With RPBE//r2SCAN+rVV10, we obtain for the reaction Al* + 3 F* + 2 SiBr4(g) → Al vacancy + AlFBr2(g) + 2 SiFBr3(g) at a top Al atom (originally bonded to 4 F and 2 O) on amorphous-phase AlOF (on a reconstructed surface, cell area 1.39 nm²) (remark: r2SCAN+rVV10 missed its lab check on which materials etch; one site of one small amorphous model) an energy of the overall reaction per atom removed of 2.52 eV.

Calculations on the reaction CH3CNCH3* → CH3NCCH2* + H* on MnP-type RhSi(011) with non-spin-polarized r2SCAN+rVV10//rev-vdW-DF2 (remark: the same calculation in rev-vdW-DF2 missed its lab check; these minima needn't be the lowest) yield an intrinsic forward barrier from the minimum immediately before the transition state of 1.289 eV and a barrier of the reverse reaction from the nearest minimum on the product side of the transition state of 0.946 eV.

Calculations on the reaction BH2(AsH3)(g) → BH(AsH3)(g) + H(g) with r2SCAN-D4//ωB97X-D3(BJ) (remark: not checked against measurements; a ground state's spin is unsure; a species has a lower, rearranged form; the neutral has a lower form) yield a ΔE_diss(0 K) of 4.10 eV.

Calculations on the reaction PH2* → PH* + H* (decomposition of an adsorbed fragment; the group's H moves to a surface C atom that is bonded to its site) at two bonded surface atoms (Si-PH2 and bare C) on otherwise H-covered 4H-SiC(11-20) (1.07 nm² cell) with ωB97M-V//r2SCAN+rVV10 (remark: not checked against measurements) yield a reaction energy (negative = exothermic) of -0.93 eV.

Calculations on the reactant adduct in the vapor-phase ligand-exchange step RuF5 + AlCl3 → RuClF4 + AlCl2F (spin-3/2 state) with PW6B95-D3(BJ)//ωB97X-D3(BJ) (remark: not checked against measurements; spin-contaminated) yield a 298 K enthalpy referenced to the isolated reactants of -110.0 kJ mol⁻¹.

With a collision-limit estimate on r2SCAN-D4//PBE0-D3(BJ), we obtain for the gas-phase reaction Hf(NEtMe)(OMe)3 → Hf(OMe)3 + NEtMe (remark: not checked against measurements) an upper-limit estimate of log10(k_∞ / s⁻¹) at T = 200 °C of -17.3, an upper-limit estimate of log10(k_∞ / s⁻¹) at T = 300 °C of -10.6 and an upper-limit estimate of log10(k_∞ / s⁻¹) at T = 400 °C of -5.9.

Calculations on the dissociation of Ti(CH3CH(CH2)CH3)(CH3)Cl2* into Ti(CH3)Cl2* and CH3CH(CH2)CH3* on Al-terminated γ-TiAl(110) with rev-vdW-DF2 (remark: this method missed its lab check; the saddle has no imaginary mode on a rigid slab) yield an activation energy from the adsorbed reactant of 0.63 eV.

With RPBE, we obtain for Al at the Σ7 (21-30)[0001] symmetric tilt grain boundary in hcp Ru (one solute atom per 0.61 nm²) (remark: only its sign in r2SCAN was checked against measurements; the host has moments that may be an artifact) a Rice-Wang ΔW_sep per solute, no solute migration to a better surface site after cleavage (< 0 embrittling) of -0.26 eV.

With HSE, we obtain for interstitial O in amorphous InGaZnO4 of low density (5.53 g/cm³) (at a site where it rests at charge 0 as a peroxide ion, with O bonded to Ga at 1.86 Å, and O bonded to Zn at 2.12 Å, Zn at 2.14 Å, In at 2.22 Å, Fermi level at the conduction band minimum, against ½O2) (remark: a learned potential made the glass; not checked against measurements, and a related check on crystals missed; one site in one model) a charged-state formation energy (q = 0) of 0.73 eV and a charged-state formation energy (q = -2) of -0.60 eV.

With ωB97M-V//ωB97X-D3(BJ), we obtain for the dissociative (e,2e) reaction of gas-phase SnOCl leading to neutral SnCl and the O⁺ ion (remark: not checked against measurements) a reaction threshold energy from thermochemistry at 0 K of 17.16 eV.

Calculations on cleavage through a sheet of P on N sites in the (10-10) plane of hexagonal AlN (aluminum nitride) (P63mc) (hexagonal wurtzite, phosphorus sheet concentration 1.62 atoms per nm² or 1 for every 4 primitive 2D cells, uncharged cell, split between atomic planes spaced 1.79 Å, each surface exposing both Al and N) with PBEsol on rescaled r2SCAN geometries (remark: not checked against measurements) yield a change in rigid work of separation per P atom relative to the pure crystal of -1.68 eV, a maximum traction under rigid separation (estimated at the r2SCAN peak-traction opening) of 39.8 GPa and a peak traction change Δσ_max/σ_max,0 relative to the pure crystal (estimated at the r²SCAN peak opening) of -5.5 %.

Calculations on the gas-phase reaction MoOCl4 + Si(O)(OSiH3)2 → MoO(OSiCl(OSiH3)2)Cl3 (second reactant: a molecular model of a silanone, which is an Si=O; surface modeled: silica) with ωB97X-D3(BJ) yield a Mo–Cl bond distance (reacting bond, first reactant) of 2.27 angstrom, a Mo-Cl Mayer BO (reacting bond, reactant 1) of 1.09 and a Mo Hirshfeld charge (first reactant) of 0.82 e.